Calculated properties

compound, case, functional, remark, result
phosphorus-doped oxide (PSG) with 1 P per 8 Si (Si32P4O74 cell), "one H2O molecule, at one cell's bottleneck, in a ring of 8 Si, 1 P and 9 O atoms, centred 2.15 Å from the nearest atom of the undisturbed glass, closest contact H to O 1.78 Å, at the transition state", r²SCAN+rVV10, the glass is a bond-switching model, harmonic vibrational frequency of the guest's highest mode with the glass atoms frozen 3810 1/cm; 2nd highest guest harmonic frequency in the frozen-host approximation 3700 1/cm; harmonic wavenumber ν̃ of the 3rd highest guest mode in a rigid glass matrix 1590 1/cm; 4th highest harmonic frequency from the guest-only partial Hessian 680 1/cm; 5th highest harmonic frequency from the guest-only partial Hessian 550 1/cm; 6th highest harmonic frequency from the guest-only partial Hessian 290 1/cm
hydrogenated amorphous silicon carbide (SiC:H) with 42% H (modelled as Si40C44H60), "one He atom, at one cell's lowest site, centred 2.89 Å from the nearest atom of the undisturbed glass, closest contact He to H 2.89 Å, at rest", r²SCAN+rVV10, the glass is a bond-switching model, harmonic vibrational frequency of the guest's highest mode with the glass atoms frozen 70 1/cm; 2nd highest guest harmonic frequency in the frozen-host approximation 60 1/cm
amorphous SiO2 with one OH group to six Si (modelled as Si36O75H6), "one He atom, at one cell's bottleneck, centred 2.49 Å from the nearest atom of the undisturbed glass, closest contact He to O 2.55 Å, at the transition state", r²SCAN+rVV10, the glass is a bond-switching model, harmonic vibrational frequency of the guest's highest mode with the glass atoms frozen 320 1/cm; 2nd highest guest harmonic frequency in the frozen-host approximation 170 1/cm
amorphous Si4O5N2, "one NO molecule, at one cell's bottleneck, in a ring of 7 Si, 2 N and 5 O atoms, centred 1.81 Å from the nearest atom of the undisturbed glass, closest contact N to O 2.17 Å, at the transition state", r²SCAN+rVV10, a learned potential made the glass; the search can miss sites where the gas takes an electron or reacts, harmonic vibrational frequency of the guest's highest mode with the glass atoms frozen 1900 1/cm; 2nd highest guest harmonic frequency in the frozen-host approximation 370 1/cm; harmonic wavenumber ν̃ of the 3rd highest guest mode in a rigid glass matrix 370 1/cm; 4th highest harmonic frequency from the guest-only partial Hessian 240 1/cm; 5th highest harmonic frequency from the guest-only partial Hessian 200 1/cm
"amorphous SiO2 of ordinary density, built by bond switching", "one CH4 molecule, at one cell's lowest site, centred 3.34 Å from the nearest atom of the undisturbed glass, closest contact H to O 2.93 Å, at rest", r²SCAN+rVV10, the glass is a bond-switching model, 7th highest harmonic frequency from the guest-only partial Hessian 1310 1/cm; 8th highest harmonic frequency from the guest-only partial Hessian 1310 1/cm; 9th highest harmonic frequency from the guest-only partial Hessian 1300 1/cm; 10th highest harmonic frequency from the guest-only partial Hessian 140 1/cm
"a-SiBCN (8 at.% H, Si28B24N54C8H10 supercell)", "one CH4 molecule, at one cell's bottleneck, in a ring of 7 Si, 2 B and 9 N atoms, centred 1.58 Å from the nearest atom of the undisturbed glass, closest contact H to H 1.57 Å, at the transition state", r²SCAN+rVV10, "the glass is a bond-switching model; for the intact gas, which may also react with the glass", 13th highest harmonic frequency from the guest-only partial Hessian 290 1/cm; 14th highest harmonic frequency from the guest-only partial Hessian 160 1/cm
"amorphous SiOC (9 at.% C, no H, modeled as Si42C10O64)", "one CH4 molecule, at one cell's bottleneck, in a ring of 7 Si and 7 O atoms, centred 2.31 Å from the nearest atom of the undisturbed glass, closest contact H to O 2.12 Å, at the transition state", r²SCAN+rVV10, the glass is a bond-switching model, 7th highest harmonic frequency from the guest-only partial Hessian 1360 1/cm; 8th highest harmonic frequency from the guest-only partial Hessian 1350 1/cm; 9th highest harmonic frequency from the guest-only partial Hessian 1330 1/cm; 10th highest harmonic frequency from the guest-only partial Hessian 510 1/cm; 11th highest harmonic frequency from the guest-only partial Hessian 460 1/cm; 12th highest harmonic frequency from the guest-only partial Hessian 430 1/cm
OSG (SiCOH) with two methyl groups per three Si atoms (modeled as Si27C18O45H54), "one Cl2 molecule, at one cell's lowest site, centred 1.96 Å from the nearest atom of the undisturbed glass, closest contact Cl to H 2.74 Å, at rest", r²SCAN+rVV10, "the glass is a bond-switching model; for the intact gas, which may also react with the glass", harmonic vibrational frequency of the guest's highest mode with the glass atoms frozen 530 1/cm; 2nd highest guest harmonic frequency in the frozen-host approximation 140 1/cm; harmonic wavenumber ν̃ of the 3rd highest guest mode in a rigid glass matrix 100 1/cm; 4th highest harmonic frequency from the guest-only partial Hessian 80 1/cm; 5th highest harmonic frequency from the guest-only partial Hessian 80 1/cm; 6th highest harmonic frequency from the guest-only partial Hessian 50 1/cm
"a-SiCN:H (21 at.% H, Si46N32C26H28)", "one H2O molecule, at one cell's lowest site, centred 2.05 Å from the nearest atom of the undisturbed glass, closest contact H to H 2.00 Å, at rest", r²SCAN+rVV10, "the glass is a bond-switching model; for the intact gas, which may also react with the glass", 7th highest harmonic frequency from the guest-only partial Hessian 200 1/cm; 8th highest harmonic frequency from the guest-only partial Hessian 170 1/cm; 9th highest harmonic frequency from the guest-only partial Hessian 100 1/cm
"a-SiOCN (11 at.% H, Si40O40N18C10H14 supercell)", "one N2 molecule, at one cell's lowest site, centred 3.18 Å from the nearest atom of the undisturbed glass, closest contact N to H 2.84 Å, at rest", r²SCAN+rVV10, "the glass is a bond-switching model; for the intact gas, which may also react with the glass", harmonic vibrational frequency of the guest's highest mode with the glass atoms frozen 2500 1/cm; 2nd highest guest harmonic frequency in the frozen-host approximation 90 1/cm; harmonic wavenumber ν̃ of the 3rd highest guest mode in a rigid glass matrix 70 1/cm; 4th highest harmonic frequency from the guest-only partial Hessian 70 1/cm; 5th highest harmonic frequency from the guest-only partial Hessian 50 1/cm
non-crystalline ZrO2, "one H2 molecule, at one cell's bottleneck, in a ring of 4 Zr and 4 O atoms, centred 0.64 Å from the nearest atom of the undisturbed glass, closest contact H to O 1.90 Å, at the transition state", r²SCAN+rVV10, "a learned potential made the glass; bonds of the glass change; for the intact gas, which may also react with the glass", harmonic vibrational frequency of the guest's highest mode with the glass atoms frozen 3940 1/cm; 2nd highest guest harmonic frequency in the frozen-host approximation 1210 1/cm; harmonic wavenumber ν̃ of the 3rd highest guest mode in a rigid glass matrix 980 1/cm; 4th highest harmonic frequency from the guest-only partial Hessian 890 1/cm; 5th highest harmonic frequency from the guest-only partial Hessian 590 1/cm
non-crystalline Ga2O3, "one H2 molecule, at one cell's bottleneck, in a ring of 5 Ga and 5 O atoms, centred 1.58 Å from the nearest atom of the undisturbed glass, closest contact H to O 1.95 Å, at the transition state", r²SCAN+rVV10, "a learned potential made the glass; bonds of the glass change; for the intact gas, which may also react with the glass", harmonic vibrational frequency of the guest's highest mode with the glass atoms frozen 4260 1/cm; 2nd highest guest harmonic frequency in the frozen-host approximation 960 1/cm; harmonic wavenumber ν̃ of the 3rd highest guest mode in a rigid glass matrix 810 1/cm; 4th highest harmonic frequency from the guest-only partial Hessian 730 1/cm; 5th highest harmonic frequency from the guest-only partial Hessian 470 1/cm
BPSG with an atomic ratio B:P:Si = 3:2:14 (modeled as Si28B6P4O75), "one NH3 molecule, at one cell's lowest site, centred 2.18 Å from the nearest atom of the undisturbed glass, closest contact N to B 1.67 Å, at rest", r²SCAN+rVV10, the glass is a bond-switching model, harmonic vibrational frequency of the guest's highest mode with the glass atoms frozen 3530 1/cm; 2nd highest guest harmonic frequency in the frozen-host approximation 3480 1/cm; harmonic wavenumber ν̃ of the 3rd highest guest mode in a rigid glass matrix 3390 1/cm; 4th highest harmonic frequency from the guest-only partial Hessian 1630 1/cm; 5th highest harmonic frequency from the guest-only partial Hessian 1600 1/cm; 6th highest harmonic frequency from the guest-only partial Hessian 1360 1/cm
"a-Si:H (10% H, H12Si108 cell)", "one H2 molecule, at one cell's lowest site, centred 2.29 Å from the nearest atom of the undisturbed glass, closest contact H to H 2.27 Å, at rest", r²SCAN+rVV10, a learned potential made the glass, harmonic vibrational frequency of the guest's highest mode with the glass atoms frozen 4350 1/cm; 2nd highest guest harmonic frequency in the frozen-host approximation 380 1/cm; harmonic wavenumber ν̃ of the 3rd highest guest mode in a rigid glass matrix 230 1/cm; 4th highest harmonic frequency from the guest-only partial Hessian 190 1/cm
organosilica glass (SiCOH) with equimolar CH3 and Si (model composition Si22C22O33H66), "one NH3 molecule, at one cell's lowest site, centred 2.37 Å from the nearest atom of the undisturbed glass, closest contact H to O 2.27 Å, at rest", r²SCAN+rVV10, the glass is a bond-switching model, harmonic vibrational frequency of the guest's highest mode with the glass atoms frozen 3550 1/cm; 2nd highest guest harmonic frequency in the frozen-host approximation 3530 1/cm; harmonic wavenumber ν̃ of the 3rd highest guest mode in a rigid glass matrix 3430 1/cm; 4th highest harmonic frequency from the guest-only partial Hessian 1660 1/cm; 5th highest harmonic frequency from the guest-only partial Hessian 1630 1/cm; 6th highest harmonic frequency from the guest-only partial Hessian 1090 1/cm
organosilicate glass (SiCOH) with 25% of its bridges as Si-CH2-Si (Si32C16O48H32 model), "one Kr atom, at one cell's bottleneck, in a ring of 8 Si, 2 C and 6 O atoms, centred 1.7 Å from the nearest atom of the undisturbed glass, closest contact Kr to H 2.77 Å, at the transition state", r²SCAN+rVV10, the glass is a bond-switching model, harmonic vibrational frequency of the guest's highest mode with the glass atoms frozen 150 1/cm; 2nd highest guest harmonic frequency in the frozen-host approximation 80 1/cm
"amorphous C96H54 (a-C:H, [H] = 36 at.%)", "one Kr atom, at one cell's bottleneck, centred 1.64 Å from the nearest atom of the undisturbed glass, closest contact Kr to H 2.14 Å, at the transition state", r²SCAN+rVV10, the glass is a bond-switching model, harmonic vibrational frequency of the guest's highest mode with the glass atoms frozen 230 1/cm; 2nd highest guest harmonic frequency in the frozen-host approximation 120 1/cm
"a-SiCN:H (39 at.% H, Si36N22C28H54)", "one triplet O2 molecule, at one cell's lowest site, centred 2.19 Å from the nearest atom of the undisturbed glass, closest contact O to H 2.48 Å, at rest", r²SCAN+rVV10, the glass is a bond-switching model; the search can miss sites where the gas takes an electron or reacts, harmonic vibrational frequency of the guest's highest mode with the glass atoms frozen 1600 1/cm; 2nd highest guest harmonic frequency in the frozen-host approximation 120 1/cm; harmonic wavenumber ν̃ of the 3rd highest guest mode in a rigid glass matrix 100 1/cm; 4th highest harmonic frequency from the guest-only partial Hessian 70 1/cm; 5th highest harmonic frequency from the guest-only partial Hessian 70 1/cm; 6th highest harmonic frequency from the guest-only partial Hessian 50 1/cm
non-crystalline Y2O3, "one H2O molecule, at one cell's lowest site, centred 2.11 Å from the nearest atom of the undisturbed glass, closest contact H to O 1.58 Å, at rest", r²SCAN+rVV10, "a learned potential made the glass; bonds of the glass change; for the intact gas, which may also react with the glass", 7th highest harmonic frequency from the guest-only partial Hessian 340 1/cm; 8th highest harmonic frequency from the guest-only partial Hessian 290 1/cm; 9th highest harmonic frequency from the guest-only partial Hessian 260 1/cm
a-BN with sp² hybridization, "one HCl molecule, at one cell's lowest site, centred 2.8 Å from the nearest atom of the undisturbed glass, closest contact H to N 2.34 Å, at rest", r²SCAN+rVV10, "the glass is a bond-switching model; for the intact gas, which may also react with the glass", harmonic vibrational frequency of the guest's highest mode with the glass atoms frozen 2700 1/cm; 2nd highest guest harmonic frequency in the frozen-host approximation 480 1/cm; harmonic wavenumber ν̃ of the 3rd highest guest mode in a rigid glass matrix 390 1/cm; 4th highest harmonic frequency from the guest-only partial Hessian 180 1/cm; 5th highest harmonic frequency from the guest-only partial Hessian 130 1/cm; 6th highest harmonic frequency from the guest-only partial Hessian 100 1/cm
OSG network (SiCOH) of composition Si30C10O55H30 with a third as many CH3 groups as silicon atoms, "one N2 molecule, at one cell's lowest site, centred 2.51 Å from the nearest atom of the undisturbed glass, closest contact N to H 2.62 Å, at rest", r²SCAN+rVV10, the glass is a bond-switching model; a structure isn't fully relaxed, harmonic vibrational frequency of the guest's highest mode with the glass atoms frozen 2490 1/cm; 2nd highest guest harmonic frequency in the frozen-host approximation 90 1/cm; harmonic wavenumber ν̃ of the 3rd highest guest mode in a rigid glass matrix 80 1/cm; 4th highest harmonic frequency from the guest-only partial Hessian 70 1/cm; 5th highest harmonic frequency from the guest-only partial Hessian 60 1/cm; 6th highest harmonic frequency from the guest-only partial Hessian 40 1/cm
non-crystalline Ta3N5, "one H2O molecule, at one cell's lowest site, centred 2.33 Å from the nearest atom of the undisturbed glass, closest contact H to N 2.20 Å, at rest", r²SCAN+rVV10, "a learned potential made the glass; for the intact gas, which may also react with the glass", harmonic vibrational frequency of the guest's highest mode with the glass atoms frozen 3610 1/cm; 2nd highest guest harmonic frequency in the frozen-host approximation 3480 1/cm; harmonic wavenumber ν̃ of the 3rd highest guest mode in a rigid glass matrix 1550 1/cm; 4th highest harmonic frequency from the guest-only partial Hessian 750 1/cm; 5th highest harmonic frequency from the guest-only partial Hessian 700 1/cm; 6th highest harmonic frequency from the guest-only partial Hessian 390 1/cm
non-crystalline HfSiO4, "one Ne atom, at one cell's bottleneck, in a ring of 2 Hf, 3 Si and 5 O atoms, centred 2.26 Å from the nearest atom of the undisturbed glass, closest contact Ne to O 2.47 Å, at the transition state", r²SCAN+rVV10, "a learned potential made the glass; the top is approximate, as no saddle converged", harmonic vibrational frequency of the guest's highest mode with the glass atoms frozen 270 1/cm; 2nd highest guest harmonic frequency in the frozen-host approximation 210 1/cm
non-crystalline InGaZnO4, "one H2 molecule, at one cell's lowest site, centred 2.14 Å from the nearest atom of the undisturbed glass, closest contact H to O 1.84 Å, at rest", r²SCAN+rVV10, "a learned potential made the glass; for the intact gas, which may also react with the glass; the energy may include a settling of the glass", harmonic vibrational frequency of the guest's highest mode with the glass atoms frozen 3990 1/cm; 2nd highest guest harmonic frequency in the frozen-host approximation 770 1/cm; harmonic wavenumber ν̃ of the 3rd highest guest mode in a rigid glass matrix 630 1/cm; 4th highest harmonic frequency from the guest-only partial Hessian 600 1/cm; 5th highest harmonic frequency from the guest-only partial Hessian 550 1/cm; 6th highest harmonic frequency from the guest-only partial Hessian 440 1/cm